Simulation summary

DFT-r2SCAN predicts that Cl at the asymmetric 61.9° grain boundary (1 -5 5)/(-7 -1 1) (Σ17) in fluorite CoSi2 (lowest arrangement found, 3.96 solute atoms per nm²) (remark: not checked against measurements; the solute changed the boundary's structure; a lower structure may exist) has a mean segregation energy per solute atom (segregated state minus most stable site in bulk CoSi2) of -4.96 eV.